| Formula | Space group | Case | Theory | r²SCAN adsorption energy E$_{ads}$ of molecularly adsorbed N$_{2}$ [eV] |
|---|---|---|---|---|
| gamma2-Mn$_{5}$Al$_{8}$ | - | (10-11)-oriented surface | r²SCAN | -0.15 |
| Ca$_{2}$Rh$_{3}$Si | R-3m, no. 166 | (0001)-oriented surface | r²SCAN | -1.15 |
| FeCo6 | C2/m | (010) surface | r²SCAN | -0.31 |
| TmPtGa | Pnma, no. 62 | (101)-oriented surface | r²SCAN | -0.46 |
| Ca$_{2}$Rh$_{3}$Zn | R-3m, no. 166 | (10-11)-oriented surface | r²SCAN | -1.50 |
| Nb$_{5}$Mo | C2/m, no. 12 | (010)-oriented surface | r²SCAN | -3.04 |
| ordered Ta$_{2.5}$Nb$_{2.5}$Mo | C2/m, no. 12 | (010)-oriented surface | r²SCAN | -3.27 |
| orthorhombic Fe$_{3}$B | - | (011)-oriented surface | r²SCAN | -0.93 |
| Tb3PSe2 | Immm | (010) surface | r²SCAN | -0.44 |
| BaIr2Si2 | P21/c | (110) surface | r²SCAN | -0.73 |
| CaFeP | P4/nmm, no. 129 | (001)-oriented surface | r²SCAN | -0.28 |
| Hf$_{3}$SnN$_{2}$ | P6$_{3}$/mmc, no. 194 | (10-10)-oriented surface | r²SCAN | -1.16 |